Simulation summary

monoclinic HfO₂, Ti–S complex (Ti_Hf–S_O), charge -2, spin 1, on the O site with 3 Hf at a mean 2.08 Å, about C1 symmetry, nucleus: Ti with 6 O at 2.16 to 2.31 Å and 1 S at 2.33 Å, part of the defect and with the most spin by PBEsol on HSE06 geometries (remark: transition-metal guests' couplings missed their lab check; the orbital term is left out, and may be large) -> dipolar hyperfine constant T for ⁴⁷Ti (A∥ = a_iso + 2T) -2.74 MHz